When Tl2WF6 [P2_1/c, No. 14] is calculated with r2SCAN+U, the μ0M is 0.14 T.
We ran r²SCAN on Ag2Te4O11 [P-1, No. 2] and found that its distance to the convex hull is 0.0 meV per atom, its E_coh is 3.59 eV/atom, its mass per unit volume is 6.66 g/cm^3 and its formation energy E_f calculated with spin–orbit coupling (SOC) is -0.867 eV/atom.
We ran r²SCAN on KTl3(SeO3)2 [C2/m, No. 12] and found that its Vzz(K) is 2.66 ×10²¹ V/m², its EFG asymmetry parameter η at the K site is 0.55, its magnitude of e²qQ/h at the K site is 3.88 MHz, its highest-frequency K NQR line is 2.04 MHz, its Vzz(Se) is -33.0 ×10²¹ V/m² and its EFG asymmetry parameter η at the Se site is 0.05.
We ran r²SCAN on Pd2CuAg [R-3m, No. 166] and found that its modulus of elasticity in shear is 53.1 GPa, its Young's modulus E is 143 GPa, its Poisson's ratio is 0.35, its mass per unit volume is 10.9 g/cm^3, its bulk modulus (K) is 155 GPa and its universal anisotropy is 1.1.
We ran r²SCAN on Sc5Re8Si12 [Amm2, No. 38] and found that its distance between the nearest rhenium and silicon atoms is 2.38 angstrom and its distance between the nearest scandium and silicon atoms is 2.59 angstrom.
We ran HSE06 on KMnOsO6 [P312, No. 149] and found that its calculated energy gap is 1.7 eV.
We ran r²SCAN on WRu5Ga4 [P4/mmm, No. 123] and found that its optical dielectric constant (real part, 633 nm) is 6.5 and its imaginary relative permittivity (2nk) at 633 nm is 17.
We ran r²SCAN on BaCu6P2 [P4/mmm, No. 123] and found that its distance between the nearest copper and phosphorus atoms is 2.29 angstrom, its shortest Cu–Cu bond length is 2.51 angstrom and its distance between the nearest barium and phosphorus atoms is 3.41 angstrom.